epsilon-Ag3Sn, (001) in-plane biaxial strain of +2% by SCAN+rVV10 → density of electronic states g(E) within roughly 0.2 eV on either side of the Fermi level 0.234 states/eV per atom, ⟨σ∥⟩ (tension positive) 2.354 GPa
Zr3Ti3C4 (C2), on the lattice of Zr3Mo3C4 by optPBE-vdW → density of electronic states g(E) within roughly 0.2 eV on either side of the Fermi level 0.654 states/eV per atom
VCrIr3Mn3 (P-6m2), +2% uniaxial strain along [11-20] by HSE06 (remark: doubtful: the cells may differ in a second way, such as a distortion that only some of them made, so their differences needn't come from the stated change) → density of electronic states g(E) within roughly 0.2 eV on either side of the Fermi level 0.541 states/eV per atom, ΔE vs. the undeformed cell -26.37 meV per atom, σ_uniaxial (tensile > 0) -3.945 GPa
SrMg2Zn2 (C2/m) by BEEF-vdW → density of electronic states g(E) within roughly 0.2 eV on either side of the Fermi level 0.646 states/eV per atom